Simulation summary

Within r2SCAN meta-GGA, Sr3Ga2GeSi (space group Imm2) is found to have a volume-normalised absorption cross-section of a small spherical particle in water over 400–700 nm of 12 μm²/μm³ and a volume-normalised absorption cross-section of a small spherical particle in water over 700–1350 nm of 4.4 μm²/μm³. Within r2SCAN meta-GGA, HfCrC (space group P-62m) is found to have a volume-normalised absorption cross-section of a small spherical particle in water over 400–700 nm of 11 μm²/μm³ and a volume-normalised absorption cross-section of a small spherical particle in water over 700–1350 nm of 3.0 μm²/μm³. Within r2SCAN meta-GGA, La2RhPd (space group P2_1/m) is found to have a volume-normalised absorption cross-section of a small spherical particle in water over 400–700 nm of 14 μm²/μm³ and a volume-normalised absorption cross-section of a small spherical particle in water over 700–1350 nm of 5.6 μm²/μm³. Within r2SCAN meta-GGA, LaAg4In8 (space group I4/mmm) is found to have a volume-normalised absorption cross-section of a small spherical particle in water over 400–700 nm of 10 μm²/μm³ and a volume-normalised absorption cross-section of a small spherical particle in water over 700–1350 nm of 2.6 μm²/μm³. La2MgRh4Sb3 (space group P-4m2) was studied in r2SCAN meta-GGA, where its volume-normalised absorption cross-section of a small spherical particle in water over 400–700 nm equals 18 μm²/μm³ and its volume-normalised absorption cross-section of a small spherical particle in water over 700–1350 nm equals 7.1 μm²/μm³. Within r2SCAN meta-GGA, Fe3B4 (space group Immm) is found to have a volume-normalised absorption cross-section of a small spherical particle in water over 400–700 nm of 14 μm²/μm³ and a volume-normalised absorption cross-section of a small spherical particle in water over 700–1350 nm of 5.2 μm²/μm³. Ba4Au9Al13 (space group P-6m2) was studied in r2SCAN meta-GGA, where its volume-normalised absorption cross-section of a small spherical particle in water over 400–700 nm equals 21 μm²/μm³ and its volume-normalised absorption cross-section of a small spherical particle in water over 700–1350 nm equals 4.9 μm²/μm³. LaRh6As4 (space group P-6m2) was studied in r2SCAN meta-GGA, where its volume-normalised absorption cross-section of a small spherical particle in water over 400–700 nm equals 12 μm²/μm³ and its volume-normalised absorption cross-section of a small spherical particle in water over 700–1350 nm equals 4.5 μm²/μm³. Within r2SCAN meta-GGA, ScHf3Al8 (space group P3m1) is found to have a volume-normalised absorption cross-section of a small spherical particle in water over 400–700 nm of 11 μm²/μm³ and a volume-normalised absorption cross-section of a small spherical particle in water over 700–1350 nm of 3.9 μm²/μm³. Within r2SCAN meta-GGA, Sc5ZrAu4 (space group P4/mmm) is found to have a volume-normalised absorption cross-section of a small spherical particle in water over 400–700 nm of 26 μm²/μm³ and a volume-normalised absorption cross-section of a small spherical particle in water over 700–1350 nm of 6.8 μm²/μm³. YMg3Pd12 (space group P4/mmm) was studied in r2SCAN meta-GGA, where its volume-normalised absorption cross-section of a small spherical particle in water over 400–700 nm equals 17 μm²/μm³ and its volume-normalised absorption cross-section of a small spherical particle in water over 700–1350 nm equals 6.7 μm²/μm³. ScHfPd3 (space group C2/m) was studied in r2SCAN meta-GGA, where its volume-normalised absorption cross-section of a small spherical particle in water over 400–700 nm equals 13 μm²/μm³ and its volume-normalised absorption cross-section of a small spherical particle in water over 700–1350 nm equals 6.6 μm²/μm³. Pd3CuGe2 (space group Ibam) was studied in r2SCAN meta-GGA, where its volume-normalised absorption cross-section of a small spherical particle in water over 400–700 nm equals 19 μm²/μm³ and its volume-normalised absorption cross-section of a small spherical particle in water over 700–1350 nm equals 5.5 μm²/μm³. PaHBr2 (space group P6_3/mmc) was studied in r2SCAN+rVV10, where its volume-normalised absorption cross-section of a small spherical particle in water over 400–700 nm equals 4.3 μm²/μm³ and its volume-normalised absorption cross-section of a small spherical particle in water over 700–1350 nm equals 14 μm²/μm³. ordered Sr0.5Ca0.5Ga2 (space group Immm) was studied in r2SCAN meta-GGA, where its volume-normalised absorption cross-section of a small spherical particle in water over 400–700 nm equals 15 μm²/μm³ and its volume-normalised absorption cross-section of a small spherical particle in water over 700–1350 nm equals 5.8 μm²/μm³. Within r2SCAN meta-GGA, Ca3N4 (space group C2/m) is found to have a volume-normalised absorption cross-section of a small spherical particle in water over 400–700 nm of 30 μm²/μm³ and a volume-normalised absorption cross-section of a small spherical particle in water over 700–1350 nm of 12 μm²/μm³.